First-principles data

formula, case, theory, remark, result
clean (110) surface of RuAl, "O atom (bonded to Al and 2 Ru of the surface) of reacted N2O (split into N2 (on Ru) and O (on Al and Ru)), surface concentration Γ = 1.00 nm⁻²", r²SCAN ΔSCF on r²SCAN+rVV10 geometries, not checked against measurements; other products may be lower, "O 1s BE shift (after adding the work function of the surface without adsorbates, reference: O attached to N in N2O vapor) -7.22 eV; initial-state contribution to the O 1s core-level shift relative to O bonded to N in gas-phase N2O, with the work function of the adsorbate-free surface added -2.03 eV; electronic relaxation part of the work-function-corrected oxygen 1s XPS shift vs. O attached to N in N2O vapour (Φ of the adsorbate-free surface added) -5.19 eV"
[Hf(C3H6NO2)(OH)3(H2O)] in aqueous solution, "distorted octahedral, singlet, ligand bound by 1 amine N and 1 carboxyl O; ligand, in any protonation state: L-alaninate", B3LYP-D4/C-PCM with no outer waters, -, maximum harmonic vibrational wavenumber 3856 cm-1